Calculated properties

2H delafossite InCuO₂, [0001] axis strained uniaxially by +1% by AM05 => average electron effective mass 0.48 mₑ